Calculated properties

optB88-vdW//rev-vdW-DF2 gives the reaction CH3C(CH)CHC(CH3)CH2O* + O* → CH3C(C)CHC(CH3)CH2O* + OH* on Ru(0001) (remark: not checked against measurements) a ΔE_rxn (species adsorbed separately) of 0.34 eV.

r²SCAN+rVV10//rev-vdW-DF2 predicts that the surface reaction MoO(OH)I2_ads → MoO2I2_ads + H_ads on single-crystal Mo(110) (remark: this method puts whole depositions too far uphill) has a ΔE_rxn (species adsorbed separately) of -1.20 eV.

ωB97M-V//r²SCAN+rVV10 predicts that the reaction H(g) + H* → H2(g) (abstraction by a radical) at a surface Al atom on AlN (0001) face covered with adsorbed hydrogen (75% H coverage of the top-layer atoms, lateral cell area 1.00 nm²) (remark: not checked against measurements) has a reaction energy ΔE, separated reactants → separated products of -0.68 eV, an energy of reaction from isolated reactants to adsorbed products, before any product desorbs of -1.11 eV and an energy needed to release the adsorbed product into the gas phase of 0.43 eV.

rev-vdW-DF2 predicts that Mo(NH)Br4_ads + H_ads → Mo(NH)Br3_ads + HBr_ads on Mo2N(001) (β phase, Mo/N-terminated) (remark: this method puts whole depositions too far uphill; the program warned about an electronic state) has a ΔE_rxn (species adsorbed separately) of 1.31 eV.

r²SCAN+rVV10//rev-vdW-DF2 predicts that the reaction Al(CH3CH(CH2)CH3)2(CH3O)* → Al(CH3CH(CH2)CH3)2* + CH3O* on Al-terminated Al3Ta(110) (remark: this method puts whole depositions too far uphill; a bond is so stretched that an adsorbate may be little more than its pieces) has a ΔE_rxn (species adsorbed separately) of 0.71 eV.

rev-vdW-DF2 gives the reaction NH2* → NH* + H* on Co(0001) (remark: not checked against measurements) a ΔE_rxn (species adsorbed separately) of -0.47 eV.

rev-vdW-DF2//r²SCAN+rVV10 gives the reaction [C4H7O]* + Mo(CO)6 → [C4H7O]Mo(CO)5* + CO at a full inhibitor layer of butanal (bound by butanal → C4H7O* + ½ H2; 4.0 per nm²) on bare (110) face of tungsten (1.48 nm² periodic slab model) (remark: not checked against measurements) a ΔE_rxn (separated reactants → adsorbed products) of 1.57 eV.

rev-vdW-DF2//r²SCAN+rVV10 predicts that the etch step (*N)SiF3 + H(g) → *N• + SiHF3(g) (H• breaking the last Si-N back bond, from the Si side; once the site has reacted with 2 HF) on Si3N4 (amorphous, surface F: 4.3 nm⁻², surface NH: 4.3 nm⁻²) (at a site with one Si that starts bonded to F at 1.57, F at 1.58, F at 1.58 and N at 1.67 Å, whose 1.67 Å bond breaks, 1.16 nm² cell) (remark: not checked against measurements; its edge-sharing tetrahedra may be unusually reactive; one patch of a glass that a learned potential made; one site of one small amorphous model; the surface is metastable, as it has a lower form) has an overall reaction energy (isolated reactants to isolated products) of 0.81 eV, a ΔE_rxn from isolated reactants to adsorbed products (before desorption) of 0.44 eV and an energy required to desorb the volatile reaction product of 0.37 eV.

RPBE//rev-vdW-DF2 gives CH3CH(O)CH2NCH(ads) → CH3CH(O)CH2NC(ads) + H(ads) on Ni-terminated δ-Ni2Si(100) (axes b < a < c) (remark: not checked against measurements) a ΔE_rxn (species adsorbed separately) of 0.22 eV.

rev-vdW-DF2 gives the decomposition of surface-bound Al(C2H5)Cl to surface-bound AlCl and C2H5 on aluminum-terminated Al3Ti(110) (remark: this method puts whole depositions too far uphill) a ΔE_rxn (species adsorbed separately) of 0.46 eV.

rev-vdW-DF2 gives surface decomposition of NbF4* to NbF3* + F* on the Si termination of NbSi2(10-12) (remark: this method puts whole depositions too far uphill; the surface itself rearranges) a ΔE_rxn (species adsorbed separately) of -0.24 eV.

RPBE//rev-vdW-DF2 gives the reaction Rh(CH3C(O)CHC(CH2)O)(acac)2* → Rh(acac)2* + CH3C(O)CHC(CH2)O* on Rh(111) precovered with 15.9 Si per nm² (1.57 nm² cell, acac: acetylacetonate) (remark: this method puts whole depositions too far uphill) a ΔE_rxn (species adsorbed separately) of -2.04 eV.

rev-vdW-DF2 predicts that the decomposition of adsorbed SiH3Cl to adsorbed SiH3 and adsorbed Cl on the silicon-terminated (10-11) face of hexagonal MoSi2 (remark: not checked against measurements) has a ΔE_rxn (species adsorbed separately) of -1.02 eV.

ωB97M-V//r²SCAN+rVV10 predicts that the reaction O-MoOCl3* + H → O-MoOCl2* + HCl (ligand's removal by a hydrogen atom; following O-H* + MoOCl4 → O-MoOCl3* + HCl; the grafted Mo is bonded to one O of the surface) on α-cristobalite SiO2(101) with single silanols (one OH per surface Si) at 4.9 per nm² (1.63 nm² simulation cell) (remark: not checked against measurements) has a reaction energy ΔE, separated reactants → separated products of -2.75 eV.

r²SCAN+rVV10//rev-vdW-DF2 gives the reaction SiF* + H* → HF* + Si* on Si-terminated C49-TiSi2(021) (axes a < c < b) (remark: not checked against measurements) a ΔE_rxn (species adsorbed separately) of 1.92 eV.

rev-vdW-DF2 predicts that the reaction CH3C(CH2)C(CH3)CH3* → dmbd* + H* on Ru/Si-terminated CsCl-type RuSi(110) (dmbd: 2,3-dimethylbutadiene) (remark: not checked against measurements) has a ΔE_rxn (species adsorbed separately) of -0.04 eV.

optB88-vdW//r²SCAN+rVV10 predicts that the reaction Hf(NEtMe)4 → C12H31HfN4* + H* (by C-H scission; Hf(NEtMe)4 = tetrakis(ethylmethylamido)hafnium) on bare (100) face of copper (1.01 nm² periodic slab model) (remark: not checked against measurements) has a reaction energy before product desorption, relative to the separated reactants, with the surface annealed of -1.34 eV.

r²SCAN+rVV10//rev-vdW-DF2 predicts that CH2C(O)CCO* + O* -> CHC(O)CCO* + OH* on Ir (211) (remark: not checked against measurements) has a ΔE_rxn (species adsorbed separately) of 0.10 eV.

rev-vdW-DF2 gives the elementary step AlF2I* → AlFI* + F* at the Al/Ni-terminated (110) surface of NiAl (remark: this method puts whole depositions too far uphill; a bond is so stretched that an adsorbate may be little more than its pieces) a ΔE_rxn (species adsorbed separately) of 0.80 eV.

RPBE//rev-vdW-DF2 gives the decomposition SiClF* → SiCl* + F* over Si-terminated PtSi(011), indexed with b < a < c (remark: not checked against measurements) a ΔE_rxn (species adsorbed separately) of -0.42 eV.

RPBE//rev-vdW-DF2 predicts that the reaction SiHCl* → SiCl* + H* on Sc/Si-terminated ScSi(010) (axes c < a < b) (remark: not checked against measurements; a bond is so stretched that an adsorbate may be little more than its pieces) has a ΔE_rxn (species adsorbed separately) of -0.48 eV.

RPBE//rev-vdW-DF2 gives the reaction PO* → O* + P* on Si-terminated MnP-type RhSi(011) (axes b < a < c) (remark: not checked against measurements) a ΔE_rxn (species adsorbed separately) of 0.69 eV.

r²SCAN+rVV10//rev-vdW-DF2 predicts that the dissociation of adsorbed NO into adsorbed N and O on Co/Si-terminated CoSi(100) (remark: not checked against measurements; the energy of spin polarization is rev-vdW-DF2's; the slab's lower magnetic state isn't used) has a ΔE_rxn (species adsorbed separately) of -1.61 eV.

rev-vdW-DF2//r²SCAN+rVV10 predicts that the reaction Cl* + H* → HCl(g) (recombinative desorption) at the two atoms of one dimer (Si-Cl and Si-H) on otherwise unpassivated Ge(001)-(2×1) with Si in the topmost layer (2.56 nm² simulation cell) (remark: not checked against measurements) has an energy change of reaction, final state = separated products of 2.62 eV, a reaction energy, final state = products on the surface before desorption of 2.45 eV and an energy needed to release the adsorbed product into the gas phase of 0.16 eV.